First-principles data

crystal & space group & system & theory & remark & result \\
\hline
YMn2Si2 & I4/mmm & - & r2SCAN meta-GGA & - & magnetic moment per atom 0.00 μB per atom \\
AlKS$_{6}$Si$_{2}$ & P1, triclinic & - & r²SCAN+rVV10 & - & mean atomic volume 22.6 Å^3/atom \\
La2MgNiO6 & R-3 & element: Ni & PBEsol, harmonic & - & PBEsol frequency of the lowest zone-center optical mode (imaginary given as negative) 62 cm^-1; highest Γ-point phonon frequency without LO-TO splitting (PBEsol) 688 cm^-1; PBEsol-calculated frequency of the lowest-lying cell-doubling phonon (negative for an unstable mode) 67 cm^-1; PBEsol frequency of the most unstable phonon mode (negative, or 0 if no mode is unstable) 0 cm^-1; highest phonon frequency calculated with PBEsol 700 cm^-1; PBEsol mean phonon frequency ⟨ω⟩ 338 cm^-1 \\
KLaTi2O6 & P4/mmm & - & r2SCAN meta-GGA & - & ρ 5.15 g/cm3; E$_{coh}$ 6.47 eV/atom \\
CaF$_{6}$Sn$_{2}$ & P4$_{2}$/m, tetragonal & - & DFT (PBE) & - & ρ 2.56 g/cm3; energy relative to competing phases 50 meV atom⁻¹; E$_{coh}$ 4.46 eV/atom \\
Nb9Se & C2/m & - & r²SCAN+rVV10 & - & formation energy per atom -0.14 eV/atom \\
Bi$_{8}$Mg$_{11}$ & P-3m1, trigonal & - & r²SCAN+rVV10 & - & shear modulus G 8 GPa; modulus of elasticity 22 GPa \\
AuC$_{2}$CsN$_{2}$ & R-3m, rhombohedral & - & HSE06 hybrid DFT & - & computed band gap E$_{g}$ 2.66 eV \\
Cu$_{2}$Ge$_{2}$Ho & I4/mmm, tetragonal & - & r2SCAN meta-GGA & 4f moments left out & magnetic moment per atom 0.00 μB per atom \\
CoO$_{6}$V$_{3}$ & P1, triclinic & - & r²SCAN+U & - & ρ 5.06 g/cm3; energy relative to competing phases 33 meV atom⁻¹ \\
Ni$_{7}$O$_{8}$ & Fm-3m, cubic & transition: Néel & r²SCAN linear response, Monte Carlo & - & antiferromagnetic ordering temperature T_N from linear-response exchange parameters 403 K \\
BiCl$_{6}$Lu & Amm2, orthorhombic & - & G0W0 with spin-orbit coupling & - & computed band gap E$_{g}$ 4.07 eV \\
AsNiY$_{4}$ & P2$_{1}$/m, monoclinic & - & r2SCAN meta-GGA & - & ρ 5.51 g/cm3; energy relative to competing phases 91 meV atom⁻¹; E$_{coh}$ 4.65 eV/atom; density of states at the Fermi energy 0.76 per eV per atom \\
CrO$_{2}$Rb & R-3m, rhombohedral & - & r²SCAN+rVV10 & - & ρ 5.49 g/cm3; energy relative to competing phases 20 meV atom⁻¹; E$_{coh}$ 4.66 eV/atom \\
PrMn2Sb3O12 & P3 & - & r2SCAN meta-GGA & 4f moments left out; the magnetic order is undecided & magnetic moment per atom 0.11 μB per atom \\
Co$_{3}$Ni$_{2}$Y & P6/mmm, hexagonal & - & r2SCAN meta-GGA & - & anisotropy field μ0H_a (r2SCAN) 9.9 T; hardness parameter κ calculated with r2SCAN 2.45; theoretical maximum energy product (r2SCAN) 135 kJ/m³; magnetisation μ_0M computed with the r²SCAN functional 0.82 T \\